Calculated properties

## TaPd2Au (#69)
r2SCAN results
density of states within about 0.4 eV of the Fermi energy: 0.554 states/eV per atom
Voigt–Reuss–Hill shear modulus: 77.17 GPa
Hill-averaged Young's modulus: 207.5 GPa
Poisson's ratio from the Hill-averaged bulk and shear moduli: 0.344
polycrystalline P-wave velocity: 4.575 km/s
transverse wave speed c_T in a polycrystalline solid: 2.229 km/s

## VRu3 (P63/mmc), (0001) surface, 8.4 Å film
mBEEF results
work function φ: 4.60 eV